With r2SCAN molecular dynamics, we obtain for one impact of a neutral 25 eV Ar atom on α-quartz SiO2(0001) with 9.7 geminal silanols per nm², after adding 2.8 HCl per nm² (incident along the normal, aimed at a point 0.1 Å from the highest Si atom, on a line that passes 1.83 Å from H 1.2 Å above the top and 1.46 Å from H 0.7 Å above the top, slab at 0 K, depths below the host's highest atom, negative above it) (remark: one trajectory, not a mean) a projectile depth after 38.7 fs of -1.02 Å, a projectile depth after 48.8 fs of -0.40 Å, a projectile depth after 72.2 fs of -0.25 Å, a projectile depth after 123.5 fs of -0.94 Å, a projectile depth after 199.5 fs of -2.16 Å and a projectile depth after 250.7 fs of -3.03 Å.

With r2SCAN molecular dynamics, we obtain for one impact of a neutral 25 eV Ne atom on rearranged form of amorphous Si3N4 with NH2 and NH (incident along the normal, on a line that passes 1.12 Å from N 4.2 Å below the top and 0.41 Å from Si 5.2 Å below the top, slab at 0 K, depths below the host's highest atom, negative above it) (remark: one trajectory, not a mean; a learned potential made the glass) a projectile depth after 26.4 fs of 3.04 Å, a projectile depth after 31.5 fs of 3.66 Å, a projectile depth after 36.5 fs of 4.08 Å, a projectile depth after 46.9 fs of 4.22 Å, a projectile depth after 73.9 fs of 3.15 Å and a projectile depth after 115.9 fs of 1.48 Å.

Calculations on one impact of a neutral 50 eV Kr atom on clean Si(100) surface with the p(2×2) buckled-dimer reconstruction (launched straight down at a 0 K slab, toward a spot 0.1 Å from the highest Si atom, on a line 0.10 Å from a top Si and 1.82 Å from another Si 1.4 Å below the top, depths counted down from the highest host atom, negative values lying above it) with r2SCAN molecular dynamics (remark: the slab is thin for this impact; one trajectory, not a mean) yield a projectile depth after 1.2 fs of -3.87 Å, a projectile depth after 7.3 fs of -3.22 Å, a projectile depth after 13.4 fs of -2.57 Å, a projectile depth after 19.5 fs of -1.92 Å, a projectile depth after 26.2 fs of -1.28 Å and a projectile depth after 27.6 fs of -1.17 Å.

Calculations on one impact of a neutral 25 eV Ar atom on hydroxylated monoclinic HfO2(-111), with 2.3 terminal OH and 2.3 bridging OH per nm², after adding 6.1 HF per nm² (θi = 0°, aimed at a spot 0.1 Å from the highest-lying Hf atom, trajectory line 1.56 Å from H lying 0.9 Å above the top and 1.62 Å from H lying 0.8 Å above the top, T = 0 K, depth counted down from the host's highest atom, negative above it) with r2SCAN molecular dynamics (remark: one trajectory, not a mean) yield a projectile depth after 1.2 fs of -3.43 Å, a projectile depth after 7.1 fs of -2.78 Å, a projectile depth after 13 fs of -2.14 Å, a projectile depth after 19 fs of -1.52 Å, a projectile depth after 22.9 fs of -1.19 Å and a projectile depth after 28.7 fs of -0.85 Å.